r²SCAN predicts that Y4PdPSe2 (P2/m) has a mean Bader basin volume V_Bader of Y of 15.8 Å3, a mean Bader basin volume V_Bader of Pd of 32.5 Å3, a mean Bader basin volume V_Bader of P of 31.1 Å3 and a mean Bader basin volume V_Bader of Se of 32.2 Å3.
r²SCAN predicts that CaSc5In3 (P63/mcm) has an electron occupation of the 3d subshell per scandium atom of 1.8, a barycentre of the filled part of the Sc 3d band referenced to the Fermi energy of -1.20 eV, an electron occupation of the 5s subshell per indium atom of 1.3, a barycentre of the filled part of the In 5s band referenced to the Fermi energy of -5.78 eV, an electron occupation of the 5p subshell per indium atom of 3.0 and a barycentre of the filled part of the In 5p band referenced to the Fermi energy of -1.76 eV.
r²SCAN predicts that Ca3RhPd2 (Cmmm) has an interband contribution to ε2 at 0.5 eV of 88, an interband contribution to ε2 at 0.75 eV of 43, an interband contribution to ε2 at 1 eV of 38, an interband contribution to ε2 at 1.25 eV of 24, an interband contribution to ε2 at 1.5 eV of 15 and an interband contribution to ε2 at 2 eV of 9.3.
r²SCAN predicts that Cs2S2O3·H2O (C2/m) has a H–O nearest-neighbor distance of 0.98 Å, a S–O nearest-neighbor distance of 1.48 Å, a first-neighbor distance r(S–S) of 2.05 Å and a Cs–O nearest-neighbor distance of 3.06 Å.
r²SCAN gives ScHfZr2O (P4/mmm) a real permittivity ε′ at 633 nm of -1.9 and an imaginary relative permittivity (2nk) at 633 nm of 24.
r²SCAN predicts that PdSb2O6 (P-31m) has an average spin moment per Pd atom including induced moments of 1.93 μB.
r²SCAN gives CrThSe3 (Pnma) an elastic modulus c44 of 28.6 GPa, an elastic modulus c55 of 45.2 GPa and an elastic modulus c66 of 40.7 GPa.
r2SCAN+rVV10 gives K2Mo3As3 (P-6m2) an electron occupation of the 3p subshell per potassium atom of 6.0, a barycentre of the filled part of the K 3p band referenced to the Fermi energy of -14.64 eV, an electron occupation of the 4d subshell per molybdenum atom of 5.2, a barycentre of the filled part of the Mo 4d band referenced to the Fermi energy of -2.25 eV, an electron occupation of the 4s subshell per arsenic atom of 1.7 and a barycentre of the filled part of the As 4s band referenced to the Fermi energy of -10.62 eV.